Computed values

Calculations on an H atom (neighbours Ga at 1.57 Å (which has 3 O); nearest O at 2.75 and 2.95 Å) at an O vacancy holding two H (charge +2; as one H on metal and a hydroxyl; the missing O was bonded to 1 Ga and 2 Zn; nearest metals Ga at 1.8 Å, Zn at 2.5 Å, Zn at 2.8 Å, In at 3.1 Å and Ga at 3.7 Å) in amorphous InGaZnO4 of low density (4.75 g/cm³) with LAK on r2SCAN geometries (remark: such values missed their lab check, which had only other elements; a learned potential made the glass) yield a quadrupole coupling C_Q of ²H of 0.075 MHz and a field-gradient asymmetry η of 0.02.